Calculated properties

Task: estimate the DFT (PBE) result for Y₂MgFeO₆ (space group P2₁/c).
Answer: net magnetization 0.20 μB/atom

Q: What does r2SCAN meta-GGA give for YHO (space group Pnma)?
A: The net magnetization is 0.00 μB/atom.

Q: What does r2SCAN+rVV10 give for scheelite-type NaIO4 (space group I41/a)?
A: The net magnetization is 0.00 μB/atom.

Task: estimate the r2SCAN meta-GGA result for Ni3Ge (space group I4/mmm).
Answer: net magnetization 0.00 μB/atom

Task: estimate the r2SCAN meta-GGA result for Mn₂RhPt (space group I4/mmm).
Answer: net magnetization 0.00 μB/atom

Task: estimate the r2SCAN meta-GGA result for Ti₆Mn₇H₂ (space group C2).
Answer: net magnetization 0.36 μB/atom

Task: estimate the r2SCAN meta-GGA result for Sc₂Ir (space group I4/mcm) (remark: the magnetic order is undecided).
Answer: net magnetization 0.12 μB/atom

Q: What does r2SCAN meta-GGA give for NaCu₄FeO₈ (space group F-43m)?
A: The net magnetization is 0.21 μB/atom.

Q: What does r2SCAN+U give for ZnAlCrO₄ (space group P-4m2)?
A: The net magnetization is 0.00 μB/atom.

Q: What does r2SCAN+U give for CaMoF₆ (space group P4/mnc) (remark: the magnetic order is undecided)?
A: The net magnetization is 0.25 μB/atom.

Q: What does r2SCAN meta-GGA give for VReIr (space group Pnma)?
A: The net magnetization is 0.00 μB/atom.

Q: What does r2SCAN meta-GGA give for LiBeBO₃ (space group P-6c2)?
A: The net magnetization is 0.00 μB/atom.

Task: estimate the DFT (PBE) result for La₄SbSe₃ (space group Pm-3m).
Answer: net magnetization 0.00 μB/atom

Task: estimate the r2SCAN+rVV10 result for Tl₂HgGeSe₄ (space group I-42m).
Answer: net magnetization 0.00 μB/atom

Task: estimate the r2SCAN meta-GGA result for RbKSrWO₅ (space group Ama2).
Answer: net magnetization 0.00 μB/atom

Task: estimate the r2SCAN meta-GGA result for RbSnF₃ (space group P6₃mc).
Answer: net magnetization 0.00 μB/atom